Formula	Symmetry	System	Method	Result
VCoSi	P-62m	on the lattice of MnCoSi	GGA-PBEsol	mean distance to the nearest neighbour 2.316 Å; mean distance from the V site to its 15 nearest neighbours 2.715 Å
KBe2BO3H2	R32	on the lattice of KBe2BO3F2	r²SCAN	mean distance to the nearest neighbour 1.562 Å; mean distance from the H site to its first shell of neighbours 1.452 Å
Hf2Ti2NbN5	R-3m	+2.4% biaxial strain in the (0001) plane, other dimensions held	r²SCAN	mean distance to the nearest neighbour 2.213 Å; shortest distance from N to its first shell of neighbours 2.158 Å; longest distance from N to its first shell of neighbours 2.290 Å
Ag3Cd2AsO6	C2/m	+2.4% shear strain between [010] and [100]	HSE	mean distance to the nearest neighbour 1.982 Å; shortest distance from Cd to its first shell of neighbours 2.282 Å; longest distance from Cd to its first shell of neighbours 2.325 Å